Relaxed structures from a DFT study of Ce on Zr's site in HfZrO4 (P-1)

They can include metastable forms and reference structures, such as a clean host or a free molecule. Learned potentials proposed many of the starting structures, and made any amorphous part.

A periodic cell (CeHf12O48Zr11), relaxed in r2SCAN:
72
Lattice="-6.0065 5.1987 -5.2178 -6.0416 -5.2094 -5.2139 -3.3502 0.0228 10.493" pbc="T T T"
O -8.401 -0.902 -7.049
Ce -10.231 0.171 -6.717
Hf -7.326 -2.433 -6.295
Hf -7.321 2.832 -6.294
O -9.048 1.826 -5.981
O -10.987 -1.355 -5.229
O -6.268 -3.94 -5.111
O -6.254 1.27 -5.102
O -11.431 1.32 -5.014
O -8.124 -1.737 -4.412
O -8.085 3.473 -4.381
Hf -9.84 -2.823 -4.098
Hf -9.821 2.41 -4.093
Zr -12.063 -0.228 -3.652
Zr -6.917 -0.228 -3.688
O -8.656 0.873 -3.417
O -10.46 -1.358 -2.676
O -5.317 -1.345 -2.713
O -5.374 3.784 -2.735
O -5.889 -3.796 -2.533
O -5.828 1.334 -2.475
O -10.953 1.363 -2.445
O -7.641 -0.873 -1.776
O -2.489 -0.855 -1.779
O -12.766 -0.866 -1.733
O -7.611 4.346 -1.749
Zr -14.495 0.23 -1.462
Zr -9.377 0.222 -1.495
Zr -4.234 0.222 -1.501
Hf -6.47 -2.373 -1.062
Hf -6.483 2.789 -1.053
O -8.191 -3.451 -0.779
O -8.188 1.739 -0.774
O -3.047 1.76 -0.799
O -10.023 -1.277 -0.078
O -4.894 -1.268 -0.088
O -10.493 1.287 0.145
O -5.367 1.268 0.139
O -7.223 -1.722 0.83
O -7.241 3.473 0.847
O -12.349 -1.735 0.862
Hf -8.927 -2.813 1.125
Hf -8.937 2.4 1.133
Zr -11.109 -0.222 1.528
Zr -6.029 -0.213 1.549
Zr -0.905 -0.216 1.526
O -7.779 -4.327 1.834
O -12.841 0.912 1.767
O -7.759 0.887 1.827
O -2.636 0.868 1.809
O -9.51 -1.355 2.527
O -4.44 -1.342 2.534
O -9.552 3.864 2.545
O -10.078 -3.84 2.771
O -10.061 1.375 2.774
O -4.933 1.367 2.759
O -6.74 -0.853 3.471
Zr -8.478 0.231 3.742
Zr -3.342 0.232 3.739
Hf -5.58 -2.371 4.174
Hf -5.559 2.819 4.176
O -7.317 -3.421 4.438
O -7.285 1.755 4.455
O -4.008 -1.265 5.146
O -9.135 -1.267 5.166
O -9.109 3.946 5.161
O -4.47 1.294 5.374
O -6.327 -1.715 6.071
Hf -8.051 -2.782 6.35
Hf -8.033 2.387 6.353
Zr -5.133 -0.203 6.785
O -6.863 0.893 7.066

A periodic cell (CeHf12O48Zr11, charge +2), relaxed in r2SCAN with forces of up to 0.48 eV/Å left:
72
Lattice="-6.0065 5.1987 -5.2178 -6.0416 -5.2094 -5.2139 -3.3502 0.0228 10.493" pbc="T T T"
O -8.381 -0.841 -7.002
O -9.124 1.915 -7.007
Ce -10.315 0.006 -6.684
Hf -7.362 -2.453 -6.273
O -11.027 -1.401 -5.207
O -6.301 -3.934 -5.101
O -6.28 1.279 -5.132
O -11.287 1.311 -5.041
O -8.181 3.321 -4.561
O -8.136 -1.766 -4.386
Hf -9.852 -2.846 -4.078
Hf -4.789 -2.729 -4.116
Hf -9.92 2.459 -3.956
Zr -6.967 -0.206 -3.695
Zr -12.078 -0.247 -3.622
O -8.726 0.857 -3.498
O -5.41 3.77 -2.753
O -10.484 -1.363 -2.667
O -5.355 -1.328 -2.684
O -5.865 -3.87 -2.564
O -5.851 1.317 -2.488
O -10.98 1.361 -2.394
O -12.809 -0.935 -1.771
O -7.673 -0.898 -1.797
O -2.426 -0.761 -1.751
O -7.673 4.247 -1.85
Zr -9.397 0.189 -1.493
Zr -4.231 0.22 -1.487
Zr -14.486 0.244 -1.428
Hf -6.46 -2.378 -1.076
Hf -6.529 2.735 -1.06
O -8.205 1.697 -0.774
O -3.092 1.802 -0.801
O -8.123 -3.537 -0.75
O -10.014 -1.296 -0.069
O -4.861 -1.31 -0.075
O -5.384 1.241 0.139
O -10.482 1.262 0.187
O -7.211 -1.711 0.783
O -7.287 3.532 0.791
O -12.409 -1.594 0.886
Hf -8.892 -2.825 1.126
Hf -8.921 2.395 1.128
Zr -0.99 -0.28 1.47
Zr -11.002 -0.255 1.563
Zr -6.047 -0.216 1.554
O -2.678 0.802 1.782
O -7.699 -4.242 1.935
O -7.709 0.919 1.862
O -12.569 1.298 2.141
O -9.504 -1.348 2.521
O -9.54 3.87 2.539
O -4.471 -1.339 2.59
O -10.038 -3.824 2.786
O -9.978 1.363 2.769
O -4.925 1.354 2.795
O -6.802 -0.961 3.439
Zr -8.447 0.223 3.768
Zr -3.344 0.218 3.764
Hf -10.592 2.881 4.09
Hf -5.56 2.82 4.198
Hf -5.609 -2.383 4.259
O -7.246 1.715 4.514
O -7.223 -3.604 4.705
O -9.153 -1.28 5.186
O -4.039 -1.278 5.166
O -9.135 3.948 5.155
O -4.444 1.31 5.396
O -6.407 -1.612 6.067
Hf -8.044 2.372 6.35
Zr -5.144 -0.165 6.794
O -6.85 0.951 7.11

A periodic cell (CeHf12O48Zr11, charge -2, atomic moments summing to 1.7 μB), relaxed in r2SCAN with forces of up to 0.18 eV/Å left:
72
Lattice="-6.0065 5.1987 -5.2178 -6.0416 -5.2094 -5.2139 -3.3502 0.0228 10.493" pbc="T T T"
O -8.297 -0.887 -7.048
Ce -10.232 0.155 -6.694
Hf -7.314 -2.428 -6.296
Hf -7.323 2.845 -6.279
O -9.038 1.909 -5.974
O -11.02 -1.406 -5.178
O -6.264 -3.952 -5.128
O -6.259 1.265 -5.097
O -11.466 1.351 -4.991
O -8.117 -1.762 -4.393
O -8.069 3.473 -4.345
Hf -9.853 -2.829 -4.097
Hf -9.814 2.408 -4.101
Zr -12.059 -0.224 -3.653
Zr -6.916 -0.239 -3.683
O -8.665 0.848 -3.429
O -5.413 3.722 -2.754
O -10.448 -1.362 -2.665
O -5.293 -1.342 -2.708
O -5.959 -3.755 -2.579
O -5.838 1.303 -2.469
O -10.953 1.362 -2.442
O -7.624 -0.859 -1.767
O -2.463 -0.813 -1.764
O -12.742 -0.834 -1.712
O -7.59 4.374 -1.719
Zr -14.494 0.231 -1.473
Zr -9.387 0.215 -1.486
Zr -4.237 0.221 -1.498
Hf -6.467 -2.385 -1.059
Hf -6.488 2.786 -1.043
O -8.207 -3.429 -0.796
O -8.201 1.755 -0.789
O -3.061 1.786 -0.82
O -10.017 -1.28 -0.07
O -4.886 -1.262 -0.09
O -5.375 1.249 0.126
O -10.497 1.294 0.14
O -7.216 -1.732 0.841
O -12.34 -1.766 0.878
O -7.251 3.454 0.872
Hf -8.922 -2.812 1.117
Hf -8.944 2.396 1.136
Zr -11.108 -0.221 1.536
Zr -0.888 -0.205 1.545
Zr -6.025 -0.217 1.557
O -12.852 0.881 1.678
O -7.803 -4.354 1.814
O -2.666 0.834 1.788
O -7.782 0.864 1.808
O -9.446 -1.37 2.529
O -4.429 -1.359 2.537
O -9.546 3.869 2.549
O -4.96 1.384 2.746
O -10.086 -3.83 2.766
O -10.067 1.396 2.779
O -6.712 -0.817 3.497
Zr -8.485 0.224 3.729
Zr -3.359 0.236 3.734
Hf -5.573 -2.366 4.173
Hf -5.558 2.823 4.181
O -7.333 -3.386 4.395
O -7.299 1.776 4.429
O -9.131 -1.265 5.181
O -3.999 -1.267 5.152
O -9.098 3.955 5.167
O -4.484 1.297 5.368
O -6.316 -1.726 6.084
Hf -8.043 -2.798 6.346
Hf -8.032 2.377 6.344
Zr -5.12 -0.201 6.776
O -6.875 0.876 7.054

A periodic cell (CeHf12O48Zr11, charge -1, atomic moments summing to 0.9 μB), relaxed in r2SCAN:
72
Lattice="-6.0065 5.1987 -5.2178 -6.0416 -5.2094 -5.2139 -3.3502 0.0228 10.493" pbc="T T T"
O -8.308 -0.9 -7.066
Ce -10.228 0.148 -6.697
Hf -7.321 -2.43 -6.299
Hf -7.328 2.839 -6.283
O -9.042 1.899 -5.968
O -11.023 -1.403 -5.175
O -6.264 -3.952 -5.129
O -6.256 1.264 -5.1
O -11.456 1.342 -4.98
O -8.125 -1.743 -4.405
O -8.069 3.481 -4.352
Hf -9.847 -2.822 -4.095
Hf -9.807 2.411 -4.1
Zr -12.06 -0.227 -3.651
Zr -6.91 -0.237 -3.683
O -8.655 0.861 -3.418
O -5.417 3.732 -2.75
O -10.45 -1.357 -2.659
O -5.294 -1.342 -2.708
O -5.942 -3.765 -2.567
O -5.835 1.305 -2.462
O -10.946 1.356 -2.432
O -7.632 -0.875 -1.773
O -2.467 -0.818 -1.769
O -12.76 -0.854 -1.725
O -7.606 4.363 -1.725
Zr -14.5 0.232 -1.468
Zr -9.376 0.217 -1.491
Zr -4.236 0.22 -1.496
Hf -6.456 -2.386 -1.067
Hf -6.488 2.786 -1.047
O -8.201 -3.438 -0.79
O -8.191 1.739 -0.778
O -3.063 1.781 -0.809
O -10.029 -1.276 -0.073
O -4.889 -1.265 -0.084
O -5.373 1.25 0.138
O -10.487 1.291 0.141
O -7.219 -1.721 0.83
O -12.348 -1.759 0.868
O -7.266 3.479 0.856
Hf -8.922 -2.809 1.12
Hf -8.943 2.4 1.135
Zr -11.121 -0.223 1.531
Zr -6.03 -0.217 1.548
Zr -0.888 -0.208 1.535
O -12.842 0.893 1.687
O -7.792 -4.34 1.823
O -2.652 0.849 1.801
O -7.759 0.886 1.823
O -9.446 -1.356 2.513
O -4.44 -1.344 2.535
O -9.555 3.872 2.54
O -10.085 -3.832 2.761
O -10.058 1.384 2.774
O -4.94 1.371 2.758
O -6.725 -0.833 3.482
Zr -8.487 0.223 3.737
Zr -3.341 0.234 3.736
Hf -5.58 -2.372 4.174
Hf -5.565 2.818 4.18
O -7.332 -3.395 4.402
O -7.294 1.759 4.44
O -4.009 -1.261 5.144
O -9.133 -1.267 5.174
O -9.097 3.95 5.158
O -4.474 1.293 5.366
O -6.321 -1.719 6.077
Hf -8.049 -2.8 6.351
Hf -8.042 2.381 6.351
Zr -5.134 -0.199 6.782
O -6.872 0.885 7.06

A periodic cell (CeHf24O96Zr23), relaxed in r2SCAN with forces of up to 0.12 eV/Å left:
144
Lattice="4.2063 -10.4216 -5.2528 -4.2767 -10.3946 5.2606 -6.9153 -0.0147 -10.4522" pbc="T T T"
Zr -3.628 -10.655 -14.196
O -2.569 -9.026 -13.029
O -4.311 -6.095 -12.259
O -4.325 -11.293 -12.25
Ce -0.898 -10.253 -11.995
Hf -3.148 -7.603 -11.551
Hf -3.198 -12.846 -11.543
O -4.903 -13.897 -11.259
O -4.869 -8.679 -11.267
O -6.743 -16.911 -10.562
O -6.728 -11.702 -10.56
O -6.707 -6.497 -10.564
O -6.69 -1.295 -10.578
O -1.657 -11.781 -10.507
O -2.09 -9.102 -10.289
O -3.934 -17.356 -9.661
O -3.907 -6.943 -9.653
O -3.956 -12.158 -9.643
Hf -5.659 -18.431 -9.383
Hf -5.65 -13.24 -9.35
Hf -5.617 -8.028 -9.365
Hf -0.474 -8.013 -9.364
Hf -5.599 -2.845 -9.379
Zr -2.735 -15.853 -8.94
Zr -7.865 -15.85 -8.918
Zr -2.731 -10.651 -8.922
Zr -7.848 -10.641 -8.922
Zr -7.832 -5.44 -8.922
Zr -2.699 -5.437 -8.945
O -4.466 -14.749 -8.657
O 0.679 -9.555 -8.69
O -4.457 -9.545 -8.654
O -4.43 -4.343 -8.661
O -1.124 -11.78 -7.95
O -1.109 -6.569 -7.961
O -6.295 -1.427 -7.979
O -6.269 -16.963 -7.943
O -6.272 -11.774 -7.94
O -6.248 -6.575 -7.946
O -6.774 -14.263 -7.706
O -1.628 -14.267 -7.733
O -6.759 -9.06 -7.716
O -1.609 -9.064 -7.712
O -6.74 -3.885 -7.707
O -3.435 -16.479 -7.013
O -8.57 -11.288 -6.999
O -3.436 -11.291 -7.013
O 1.699 -11.296 -7.049
O -8.555 -6.082 -7.005
O -3.414 -6.088 -7.021
Zr -0.034 -10.2 -6.755
Zr -5.178 -15.397 -6.735
Zr -5.167 -10.186 -6.742
Zr -5.147 -4.994 -6.736
Hf -2.257 -17.989 -6.309
Hf -7.402 -12.802 -6.293
Hf -2.257 -12.806 -6.314
Hf -7.388 -7.596 -6.302
Hf -2.246 -7.603 -6.313
O 1.161 -8.679 -6.054
O -3.983 -18.995 -5.994
O -9.124 -13.878 -6.013
O -3.979 -13.878 -6.03
O -9.121 -8.652 -6.04
O -3.963 -8.674 -6.031
O -3.954 -3.461 -6.038
O -5.849 -16.885 -5.317
O -0.696 -16.893 -5.342
O -5.821 -11.693 -5.334
O -0.689 -11.693 -5.341
O -5.809 -6.496 -5.329
O -0.672 -6.495 -5.345
O -6.305 -14.332 -5.094
O -1.17 -14.339 -5.119
O -6.278 -9.131 -5.113
O -1.155 -9.138 -5.11
O -6.278 -3.951 -5.099
O -1.131 -3.941 -5.114
O -3.012 -17.341 -4.389
O -3.001 -12.159 -4.416
O 2.106 -12.16 -4.446
O -8.152 -12.148 -4.393
O -2.993 -6.952 -4.413
O 2.136 -6.963 -4.435
O -2.998 -1.732 -4.438
Hf -4.718 -13.236 -4.129
Hf 0.393 -13.231 -4.147
Hf -4.714 -8.019 -4.13
Hf 0.411 -8.028 -4.147
Hf -4.707 -2.829 -4.122
Zr -1.826 -15.834 -3.702
Zr -6.904 -10.642 -3.728
Zr -1.817 -10.635 -3.703
Zr -1.799 -5.437 -3.705
O 1.56 -9.556 -3.451
O -8.639 -9.507 -3.487
O -3.559 -14.743 -3.415
O 1.558 -14.746 -3.443
O -3.549 -9.538 -3.428
O -3.525 -4.337 -3.426
O -0.251 -16.979 -2.727
O -5.306 -11.778 -2.731
O -0.234 -11.772 -2.728
O -5.342 -6.555 -2.715
O -0.217 -6.568 -2.73
O -0.767 -19.466 -2.505
O -5.865 -14.266 -2.474
O -0.742 -14.258 -2.494
O -0.726 -9.055 -2.493
O -5.85 -9.047 -2.486
O -0.706 -3.852 -2.499
O -2.55 -16.482 -1.774
O -7.547 -11.299 -1.81
O -2.533 -11.277 -1.779
O -2.518 -6.078 -1.784
Zr -4.279 -15.395 -1.494
Zr 0.83 -15.402 -1.522
Zr -4.271 -10.187 -1.507
Zr 0.857 -10.191 -1.515
Zr -4.248 -4.978 -1.506
Zr 0.871 -4.989 -1.524
Hf -1.395 -18.009 -1.083
Hf -6.468 -12.831 -1.055
Hf -1.375 -12.797 -1.078
Hf -1.358 -7.597 -1.079
Hf -1.34 -2.389 -1.091
O -3.098 -13.865 -0.792
O -3.08 -8.665 -0.797
O -3.06 -3.46 -0.799
O -4.932 -11.689 -0.089
O -0.309 -19.545 0.097
O -0.298 -14.34 0.123
O -5.398 -9.126 0.134
O -0.269 -9.13 0.119
O -0.253 -3.927 0.114
O -2.123 -12.151 0.827
O -2.107 -6.949 0.824
Hf -3.84 -13.218 1.115
Hf -3.828 -8.018 1.106
Zr -6.067 -10.623 1.543
O -2.681 -14.738 1.816
O -2.668 -9.537 1.803
O -4.483 -11.757 2.52
Zr -3.386 -10.177 3.727

A periodic cell (CeHf24O96Zr23, charge +2), relaxed in r2SCAN with forces of up to 0.20 eV/Å left:
144
Lattice="4.2063 -10.4216 -5.2528 -4.2767 -10.3946 5.2606 -6.9153 -0.0147 -10.4522" pbc="T T T"
Zr -3.65 -10.658 -14.205
O -2.489 -9.064 -13.048
O -4.311 -11.311 -12.26
O -4.312 -6.113 -12.252
Ce -0.95 -10.424 -11.953
Hf -3.124 -7.603 -11.556
Hf -3.243 -12.892 -11.533
O -4.913 -13.94 -11.243
O -4.805 -8.716 -11.243
O -6.74 -16.93 -10.564
O -6.719 -11.711 -10.554
O -6.688 -6.503 -10.552
O -6.695 -1.294 -10.573
O -1.692 -11.82 -10.481
O -1.927 -9.106 -10.319
O -3.98 -17.277 -9.685
O -3.868 -6.951 -9.657
O -3.975 -12.156 -9.643
Hf -5.713 -18.347 -9.38
Hf -5.6 -8.025 -9.354
Hf -5.602 -2.848 -9.384
Hf -5.668 -13.244 -9.336
Hf -0.552 -7.956 -9.239
Zr -7.891 -15.831 -8.91
Zr -2.742 -15.831 -8.941
Zr -2.742 -10.672 -8.899
Zr -7.84 -10.641 -8.915
Zr -7.828 -5.458 -8.919
Zr -2.715 -5.412 -8.934
O 0.636 -9.56 -8.792
O -4.464 -14.729 -8.637
O -4.419 -9.523 -8.632
O -4.418 -4.316 -8.645
O -1.124 -11.775 -7.952
O -6.288 -1.435 -7.977
O -6.289 -16.936 -7.931
O -6.265 -11.762 -7.927
O -6.237 -6.57 -7.937
O -1.131 -6.559 -7.915
O -1.603 -14.261 -7.736
O -6.775 -14.247 -7.696
O -6.74 -9.06 -7.698
O -1.622 -9.054 -7.69
O -6.748 -3.892 -7.703
O -4.044 -18.906 -7.066
O 1.695 -11.285 -7.068
O -3.367 -16.403 -6.994
O -8.586 -11.325 -7.02
O -3.431 -11.303 -7.015
O -8.6 -6.172 -7.037
O -3.419 -6.08 -7.009
Zr -0.038 -10.218 -6.762
Zr -5.158 -15.387 -6.729
Zr -5.161 -10.186 -6.739
Zr -5.156 -5.003 -6.725
Hf -7.395 -12.791 -6.287
Hf -2.243 -12.817 -6.309
Hf -7.382 -7.606 -6.27
Hf -2.252 -7.595 -6.276
O 1.155 -8.692 -6.071
O -9.092 -13.881 -5.972
O -3.977 -13.866 -6.029
O -3.952 -8.68 -6.02
O -3.967 -3.44 -6.039
O -9.017 -8.813 -5.818
O -5.807 -16.908 -5.307
O -5.797 -11.716 -5.319
O -0.677 -11.7 -5.348
O -5.817 -6.518 -5.32
O -0.66 -6.484 -5.331
O -1.171 -14.363 -5.12
O -6.304 -14.335 -5.082
O -6.256 -9.159 -5.088
O -1.142 -9.141 -5.104
O -6.275 -3.959 -5.096
O -1.124 -3.93 -5.102
O -3.092 -17.486 -4.577
O 2.099 -12.158 -4.454
O 2.128 -6.942 -4.463
O -2.975 -12.187 -4.404
O -8.19 -12.011 -4.364
O -2.974 -6.953 -4.398
O -2.997 -1.744 -4.428
Hf -4.686 -13.264 -4.134
Hf 0.39 -13.251 -4.143
Hf -4.673 -8.037 -4.136
Hf 0.413 -8.026 -4.145
Hf -4.694 -2.845 -4.104
Zr -1.861 -15.889 -3.749
Zr -6.772 -10.681 -3.696
Zr -1.786 -10.648 -3.704
Zr -1.772 -5.434 -3.689
O -3.579 -14.814 -3.45
O 1.572 -14.743 -3.428
O -3.508 -9.56 -3.432
O 1.58 -9.537 -3.439
O -3.51 -4.346 -3.429
O -8.353 -9.144 -3.133
O -0.277 -16.992 -2.747
O -5.286 -11.795 -2.729
O -0.207 -11.797 -2.72
O -5.319 -6.561 -2.724
O -0.197 -6.57 -2.717
O -0.763 -19.478 -2.513
O -5.848 -14.269 -2.459
O -0.768 -14.301 -2.514
O -5.752 -9.061 -2.499
O -0.705 -9.065 -2.483
O -0.699 -3.851 -2.489
O -2.598 -16.555 -1.856
O -2.507 -11.297 -1.783
O -7.5 -11.242 -1.763
O -2.507 -6.087 -1.783
Zr -4.266 -15.39 -1.477
Zr 0.816 -15.422 -1.545
Zr -4.216 -10.205 -1.493
Zr 0.871 -10.194 -1.502
Zr -4.22 -4.966 -1.507
Zr 0.878 -4.986 -1.506
Hf -6.362 -7.545 -1.167
Hf -1.413 -18.031 -1.097
Hf -1.356 -12.814 -1.083
Hf -1.337 -7.599 -1.075
Hf -1.342 -2.381 -1.096
Hf -6.466 -12.848 -1.025
O -3.083 -13.885 -0.79
O -3.053 -8.688 -0.777
O -3.056 -3.457 -0.799
O -4.927 -11.687 -0.082
O -4.902 -6.479 -0.107
O -0.312 -19.528 0.098
O -0.305 -14.353 0.12
O -5.411 -9.115 0.102
O -0.236 -9.127 0.129
O -0.244 -3.927 0.118
O -2.125 -12.133 0.812
O -2.113 -6.938 0.802
Hf -3.832 -13.2 1.125
Hf -3.816 -8.027 1.105
Zr -6.072 -10.611 1.529
O -2.676 -14.717 1.842
O -2.627 -9.485 1.868
O -4.48 -11.75 2.524
Zr -3.379 -10.188 3.745

A periodic cell (CeHf24O96Zr23, charge -1, atomic moments summing to 0.9 μB), relaxed in r2SCAN:
144
Lattice="4.2063 -10.4216 -5.2528 -4.2767 -10.3946 5.2606 -6.9153 -0.0147 -10.4522" pbc="T T T"
Zr -3.61 -10.651 -14.188
O -2.618 -8.996 -13.064
O -4.304 -6.104 -12.259
O -4.328 -11.293 -12.242
Ce -0.898 -10.275 -11.976
Hf -3.13 -7.618 -11.553
Hf -3.2 -12.849 -11.537
O -4.906 -13.9 -11.256
O -4.868 -8.676 -11.267
O -6.741 -16.911 -10.558
O -6.732 -11.703 -10.557
O -6.707 -6.499 -10.56
O -6.687 -1.297 -10.584
O -1.692 -11.831 -10.455
O -2.118 -9.08 -10.253
O -3.931 -17.356 -9.661
O -3.915 -6.934 -9.655
O -3.986 -12.144 -9.643
Hf -5.656 -18.448 -9.377
Hf -5.612 -8.03 -9.366
Hf -0.467 -8.014 -9.374
Hf -5.603 -2.852 -9.377
Hf -5.653 -13.241 -9.347
Zr -7.857 -15.86 -8.914
Zr -2.736 -15.86 -8.939
Zr -2.729 -10.652 -8.925
Zr -7.846 -10.641 -8.918
Zr -7.83 -5.442 -8.917
Zr -2.698 -5.44 -8.945
O -4.465 -14.747 -8.656
O 0.678 -9.56 -8.693
O -4.43 -4.346 -8.657
O -4.461 -9.545 -8.65
O -1.105 -6.566 -7.96
O -6.338 -1.479 -7.993
O -6.248 -16.955 -7.939
O -6.275 -11.777 -7.936
O -1.116 -11.775 -7.934
O -6.247 -6.585 -7.943
O -6.774 -14.264 -7.704
O -1.623 -14.261 -7.734
O -6.764 -9.065 -7.714
O -1.606 -9.066 -7.701
O -6.745 -3.91 -7.696
O 1.705 -11.295 -7.051
O -3.418 -16.452 -7
O -8.569 -11.283 -6.991
O -3.435 -11.292 -7.014
O -8.551 -6.077 -7.001
O -3.411 -6.09 -7.02
Zr -0.032 -10.2 -6.755
Zr -5.177 -15.395 -6.733
Zr -5.167 -10.185 -6.739
Zr -5.148 -4.996 -6.729
Hf -2.264 -17.989 -6.299
Hf -7.404 -12.804 -6.29
Hf -2.252 -12.802 -6.313
Hf -7.387 -7.598 -6.301
Hf -2.241 -7.605 -6.315
O 1.162 -8.673 -6.059
O -9.132 -8.632 -6.064
O -3.976 -18.926 -5.977
O -9.123 -13.884 -6.02
O -3.977 -13.869 -6.034
O -3.955 -8.678 -6.03
O -3.96 -3.458 -6.033
O -5.85 -16.873 -5.312
O -0.687 -16.889 -5.337
O -5.826 -11.692 -5.335
O -0.68 -11.692 -5.337
O -5.802 -6.502 -5.328
O -0.668 -6.499 -5.345
O -6.304 -14.33 -5.093
O -1.168 -14.335 -5.118
O -6.27 -9.128 -5.121
O -1.15 -9.138 -5.105
O -6.281 -3.972 -5.095
O -1.122 -3.952 -5.108
O -2.996 -17.335 -4.36
O -8.154 -12.166 -4.393
O -2.989 -12.16 -4.418
O 2.109 -12.159 -4.446
O -2.989 -6.954 -4.412
O 2.143 -6.972 -4.43
O -3.001 -1.742 -4.431
Hf -4.714 -13.232 -4.129
Hf 0.401 -13.227 -4.147
Hf -4.715 -8.021 -4.13
Hf 0.418 -8.033 -4.145
Hf -4.717 -2.825 -4.118
Zr -1.819 -15.828 -3.697
Zr -6.919 -10.641 -3.724
Zr -1.812 -10.634 -3.7
Zr -1.798 -5.44 -3.702
O -8.633 -9.515 -3.557
O 1.55 -9.572 -3.457
O -3.555 -14.737 -3.411
O 1.559 -14.749 -3.443
O -3.539 -9.535 -3.428
O -3.523 -4.343 -3.427
O -0.246 -16.978 -2.723
O -5.248 -11.78 -2.742
O -0.231 -11.775 -2.723
O -5.337 -6.55 -2.717
O -0.213 -6.572 -2.729
O -0.77 -19.464 -2.515
O -5.867 -14.267 -2.474
O -0.737 -14.257 -2.49
O -0.725 -9.053 -2.488
O -5.844 -9.035 -2.492
O -0.701 -3.854 -2.495
O -2.539 -16.47 -1.759
O -7.459 -11.304 -1.828
O -2.523 -11.269 -1.771
O -2.514 -6.078 -1.778
Zr -4.276 -15.398 -1.495
Zr 0.832 -15.406 -1.517
Zr -4.281 -10.195 -1.514
Zr 0.862 -10.191 -1.513
Zr -4.249 -4.979 -1.507
Zr 0.879 -4.997 -1.524
Hf -1.389 -18.011 -1.082
Hf -6.466 -12.828 -1.057
Hf -1.374 -12.797 -1.075
Hf -1.359 -7.601 -1.075
Hf -1.338 -2.386 -1.088
O -3.099 -13.86 -0.792
O -3.083 -8.664 -0.8
O -3.058 -3.461 -0.801
O -4.928 -11.695 -0.084
O -0.31 -19.55 0.082
O -0.301 -14.344 0.125
O -5.398 -9.128 0.129
O -0.269 -9.131 0.123
O -0.253 -3.931 0.117
O -2.117 -12.16 0.837
O -2.103 -6.958 0.831
Hf -3.837 -13.223 1.118
Hf -3.83 -8.021 1.104
Zr -6.071 -10.627 1.537
O -2.679 -14.748 1.813
O -2.674 -9.549 1.795
O -4.483 -11.759 2.518
Zr -3.388 -10.175 3.728

A periodic cell (CeHf12O48Zr11, charge +2), relaxed in r2SCAN with forces of up to 0.32 eV/Å left:
72
Lattice="-6.0065 5.1987 -5.2178 -6.0416 -5.2094 -5.2139 -3.3502 0.0228 10.493" pbc="T T T"
O -8.349 -0.787 -6.989
Ce -10.178 0.174 -6.68
Hf -7.317 -2.407 -6.295
O -8.897 2.13 -5.74
O -10.963 -1.331 -5.256
O -6.245 -3.858 -5.116
O -6.242 1.325 -5.137
O -11.439 1.309 -5.043
O -8.305 3.101 -4.709
O -8.113 -1.732 -4.405
Hf -9.828 -2.81 -4.12
Hf -10.077 2.367 -3.946
Zr -12.099 -0.257 -3.652
Zr -6.95 -0.172 -3.707
O -8.757 0.857 -3.438
O -10.488 -1.358 -2.688
O -5.327 -1.327 -2.695
O -5.313 3.85 -2.714
O -5.898 -3.817 -2.538
O -5.818 1.353 -2.508
O -11.042 1.351 -2.397
O -7.685 4.223 -1.952
O -12.809 -0.892 -1.767
O -7.659 -0.852 -1.804
O -2.42 -0.826 -1.803
Zr -9.392 0.219 -1.498
Zr -4.199 0.223 -1.506
Zr -14.459 0.309 -1.471
Hf -6.499 -2.321 -1.072
Hf -6.467 2.787 -1.102
O -8.168 -3.483 -0.805
O -8.171 1.725 -0.801
O -3.046 1.808 -0.837
O -10.029 -1.26 -0.088
O -4.916 -1.265 -0.07
O -10.486 1.312 0.142
O -5.355 1.293 0.111
O -7.257 3.539 0.73
O -7.239 -1.686 0.797
O -12.368 -1.653 0.862
Hf -8.931 -2.785 1.109
Hf -8.909 2.416 1.067
Zr -11.096 -0.182 1.523
Zr -6.045 -0.165 1.532
Zr -0.808 -0.072 1.57
O -2.641 0.798 1.712
O -7.726 0.95 1.828
O -7.744 -4.255 1.857
O -12.786 1.052 1.934
O -9.528 -1.317 2.508
O -9.462 3.922 2.489
O -4.486 -1.331 2.564
O -10.021 1.413 2.723
O -4.897 1.368 2.748
O -10.055 -3.803 2.766
O -6.768 -0.849 3.451
Zr -8.464 0.248 3.741
Zr -3.34 0.234 3.711
Hf -10.452 2.924 4.032
Hf -5.596 -2.325 4.214
Hf -5.553 2.833 4.167
O -7.273 -3.431 4.516
O -7.281 1.784 4.469
O -4.002 -1.23 5.131
O -9.132 -1.219 5.174
O -9.178 4.026 5.207
O -4.466 1.332 5.359
O -6.33 -1.645 6.069
Hf -8.039 -2.706 6.364
Hf -8.009 2.403 6.362
Zr -5.108 -0.144 6.768
O -6.844 0.929 7.071
